Calculated properties

1. wurtzite AlN [#186], pair made of a substitutional calcium impurity at the aluminum site and a substitutional calcium impurity at the aluminum site, charge +1, spin 3/2, about C1 symmetry, nucleus: N with 3 Al at 1.90 to 1.95 Å and 1 Ca at 2.19 Å, 3.46 Å from the atom with the most spin: r²SCAN on HSE06 geometries (remark: the ground state is unsure; in a test radical the isotropic part was over 25% off the all-electron value) isotropic ¹⁴N hfcc 14.2 MHz, nitrogen-14 anisotropic hyperfine parameter (A∥ − a)/2 11.2 MHz
2. B-Nb2O5 [C2/c], Co on Nb's site: DD-RSH-CAM (remark: less sure for a partly filled d or f shell; this method missed its lab check) trap level E_t − E_v (+4/+5) 0.78 eV, trap depth E_c − E_t (+4/+5) 4.03 eV, trap level E_t − E_v (+3/+4) 1.26 eV, trap depth E_c − E_t (+3/+4) 3.55 eV, trap level E_t − E_v (-1/+3) 2.06 eV, trap depth E_c − E_t (-1/+3) 2.76 eV